First-principles data

crystal	case	theory	remark	result
gaseous Fe(CO)2(NO)	name: dicarbonyl(nitrosyl)iron	G0W0@ωB97X-D3(BJ)//ωB97X-D3(BJ)	not checked against measurements; spin-contaminated	ionisation energy of occupied level 7, counted from the highest, degenerate levels grouped 10.4 eV; ionisation energy of occupied level 8, counted from the highest, degenerate levels grouped 14.4 eV; ionisation energy of occupied level 9, counted from the highest, degenerate levels grouped 14.5 eV; ionisation energy of occupied level 10, counted from the highest, degenerate levels grouped 15.2 eV; ionisation energy of occupied level 11, counted from the highest, degenerate levels grouped 15.4 eV; ionisation energy of occupied level 12, counted from the highest, degenerate levels grouped 15.7 eV
gaseous FeI2(CO)2	name: dicarbonyldiiodoiron	G0W0@ωB97X-D3(BJ)//ωB97X-D3(BJ)	not checked against measurements; a ground state's spin is unsure	ionisation energy of occupied level 7, counted from the highest, degenerate levels grouped 10.3 eV; ionisation energy of occupied level 8, counted from the highest, degenerate levels grouped 10.4 eV; ionisation energy of occupied level 9, counted from the highest, degenerate levels grouped 10.5 eV; ionisation energy of occupied level 10, counted from the highest, degenerate levels grouped 11.1 eV; ionisation energy of occupied level 11, counted from the highest, degenerate levels grouped 12.0 eV; ionisation energy of occupied level 12, counted from the highest, degenerate levels grouped 12.0 eV
gaseous AlH2(NEtMe2)	name: (ethyldimethylamine)dihydridoaluminium	G0W0@ωB97X-D3(BJ)//ωB97X-D3(BJ)	not checked against measurements	ionisation energy of occupied level 7, counted from the highest, degenerate levels grouped 13.2 eV; ionisation energy of occupied level 8, counted from the highest, degenerate levels grouped 13.2 eV; ionisation energy of occupied level 9, counted from the highest, degenerate levels grouped 13.3 eV; ionisation energy of occupied level 10, counted from the highest, degenerate levels grouped 13.7 eV; ionisation energy of occupied level 11, counted from the highest, degenerate levels grouped 14.1 eV; ionisation energy of occupied level 12, counted from the highest, degenerate levels grouped 14.7 eV
gaseous LaCl2	name: lanthanum dichloride	G0W0@ωB97X-D3(BJ)//ωB97X-D3(BJ)	not checked against measurements	ionisation energy of occupied level 7, counted from the highest, degenerate levels grouped 23.4 eV; ionisation energy of occupied level 8, counted from the highest, degenerate levels grouped 26.5 eV; ionisation energy of occupied level 9, counted from the highest, degenerate levels grouped 27.1 eV; ionisation energy of occupied level 10, counted from the highest, degenerate levels grouped 27.1 eV
gaseous ZnMe	name: methylzinc	G0W0@ωB97X-D3(BJ)//ωB97X-D3(BJ)	not checked against measurements	ionisation energy of occupied level 7, counted from the highest, degenerate levels grouped 21.8 eV
gaseous Fe(CO)3(SMe2)	name: tricarbonyl(dimethyl sulfide)iron	G0W0@ωB97X-D3(BJ)//ωB97X-D3(BJ)	not checked against measurements; a ground state's spin is unsure	ionisation energy of occupied level 7, counted from the highest, degenerate levels grouped 10.6 eV; ionisation energy of occupied level 8, counted from the highest, degenerate levels grouped 12.6 eV; ionisation energy of occupied level 9, counted from the highest, degenerate levels grouped 12.7 eV; ionisation energy of occupied level 10, counted from the highest, degenerate levels grouped 13.7 eV; ionisation energy of occupied level 11, counted from the highest, degenerate levels grouped 13.8 eV; ionisation energy of occupied level 12, counted from the highest, degenerate levels grouped 14.0 eV
gaseous TaF4(OiPr)	name: tetrafluoro(isopropoxo)tantalum	G0W0@ωB97X-D3(BJ)//ωB97X-D3(BJ)	not checked against measurements	ionisation energy of occupied level 7, counted from the highest, degenerate levels grouped 14.7 eV; ionisation energy of occupied level 8, counted from the highest, degenerate levels grouped 14.9 eV; ionisation energy of occupied level 9, counted from the highest, degenerate levels grouped 15.1 eV; ionisation energy of occupied level 10, counted from the highest, degenerate levels grouped 15.5 eV; ionisation energy of occupied level 11, counted from the highest, degenerate levels grouped 15.7 eV; ionisation energy of occupied level 12, counted from the highest, degenerate levels grouped 16.2 eV
gaseous HfCl3(OPh)	name: trichloro(phenoxo)hafnium	G0W0@ωB97X-D3(BJ)//ωB97X-D3(BJ)	not checked against measurements	ionisation energy of occupied level 7, counted from the highest, degenerate levels grouped 12.6 eV; ionisation energy of occupied level 8, counted from the highest, degenerate levels grouped 12.7 eV; ionisation energy of occupied level 9, counted from the highest, degenerate levels grouped 13.1 eV; ionisation energy of occupied level 10, counted from the highest, degenerate levels grouped 13.2 eV; ionisation energy of occupied level 11, counted from the highest, degenerate levels grouped 13.4 eV; ionisation energy of occupied level 12, counted from the highest, degenerate levels grouped 13.8 eV